{"formula": "TiSiO4", "sg": "I4_1md", "xc": "SOGGA", "directionally averaged hole effective mass (harmonic mean) [m0]": 1.519}